Computed values

compound, space group, system, functional, remark, highest optical phonon frequency at Γ [cm-1]
Ti2W5, C2/m, -, PET-OMat-S (machine-learned potential), without LO-TO splitting, 270
C3H6Cl6Si3, P-1, under 1 GPa pressure, HSE06+D3(BJ), doubtful: the cell isn't fully relaxed; without LO-TO splitting, 3149
In2TeSe, P6_3mc, -, rev-vdW-DF2, without LO-TO splitting, 204
Zr2TiBi, Cmcm, -, PET-MAD-S 1.6 (machine-learned potential), doubtful: it relaxed to a cell whose proportions differ from the given one's by over 8%; without LO-TO splitting, 209
AlRuNi2C, P4/mmm, -, MACE-MPA-0 (machine-learned potential), without LO-TO splitting, 412
Hf3PAs, Cmcm, -, SevenNet-l3i5 (machine-learned potential), doubtful: it relaxed to a cell whose proportions differ from the given one's by over 8%; without LO-TO splitting, 326
Hf3V3GeSi2, P-62m, -, DFT (PBEsol), without LO-TO splitting, 364
Mn2CoSi, I4/mmm, -, SevenNet-l3i5 (machine-learned potential), without LO-TO splitting, 406